DFT results

Ba₆Re₂ON₆ [R3̄, rhombohedral] / DFT-r2SCAN / bulk modulus 58 GPa
ScMg₂Rh₃ [P3̄m1, trigonal] / DFT-r2SCAN / bulk modulus 136 GPa
Bi₆HfO₈(PO₄)₂ [C2, monoclinic] / DFT-r2SCAN / bulk modulus 60 GPa
YSiBO₅ [P3₁21, trigonal] / DFT-r2SCAN / bulk modulus 159 GPa
Sr₈Ca₂La [C2/m, monoclinic] / DFT-r2SCAN / bulk modulus 14 GPa
Y₂Pt₄AgAl₃ [P4̄m2, tetragonal] / DFT-r2SCAN / bulk modulus 135 GPa
Mn₂Ga₂Sn [C2/m, monoclinic] / DFT-r2SCAN / bulk modulus 63 GPa
SrTi4(AsO4)6 [R-3] / DFT-r2SCAN / bulk modulus 60 GPa
Y2Mn2Si2C [C2/m] / DFT-r2SCAN / bulk modulus 100 GPa
LuGaO₃ [P6₃/mmc, hexagonal] / DFT-r2SCAN / bulk modulus 192 GPa
Sr₂CaMoO₆ [C2/m, monoclinic] / DFT-r2SCAN / bulk modulus 125 GPa
Zr₂NiAsP [P6₃/mmc, hexagonal] / DFT-r2SCAN / bulk modulus 159 GPa
SrMgAu2Zn [I-4m2] / DFT-r2SCAN / bulk modulus 64 GPa
BaPtIrO₆ [P312, trigonal] / DFT-r2SCAN / bulk modulus 100 GPa
Sr₂CaAg [Pnma, orthorhombic] / DFT-r2SCAN / bulk modulus 19 GPa
Ti₃Nb₃Ge₄ [Amm2, orthorhombic] / DFT-r2SCAN / bulk modulus 165 GPa
MgNbO₃F [C2/m, monoclinic] / DFT-r2SCAN / bulk modulus 121 GPa
AgC₁₂N₂H₈Cl [C2, monoclinic] / r2SCAN+rVV10 / bulk modulus 18 GPa
La2Au4InAl3 [P-4m2] / DFT-r2SCAN / bulk modulus 99 GPa
ScRuIn [I4mm, tetragonal] / DFT-r2SCAN / bulk modulus 125 GPa
Ba₂InGa₃Ge₄ [P4̄m2, tetragonal] / DFT-r2SCAN / bulk modulus 52 GPa
BaSr₂Mn₂Si₄O₁₄ [C2, monoclinic] / r2SCAN+U / bulk modulus 107 GPa
TaCo₄Al₅ [P4/mmm, tetragonal] / DFT-r2SCAN / bulk modulus 177 GPa
Ba₂YTaS₆ [Fm3̄m, cubic] / r2SCAN+rVV10 / bulk modulus 75 GPa